Simulation summary

Compound & Symmetry & Functional & Result \\
\hline
Ca$_{2}$O$_{10}$PbSi$_{2}$Sn & P2$_{1}$, monoclinic & DFT-HSE06 & theoretical direct gap E$_{g}$^dir 3.25 eV \\
BaC$_{2}$N$_{4}$Sr & P4/nbm, tetragonal & DFT-HSE06 & theoretical direct gap E$_{g}$^dir 3.98 eV; theoretical band gap including spin-orbit coupling 3.99 eV \\
AgCs & Fm-3m, cubic & DFT-HSE06 & theoretical direct gap E$_{g}$^dir 1.24 eV; theoretical band gap including spin-orbit coupling 1.24 eV \\
GaGeNaSe$_{4}$ & I-4, tetragonal & DFT-HSE06 & theoretical direct gap E$_{g}$^dir 3.17 eV; theoretical band gap including spin-orbit coupling 2.90 eV \\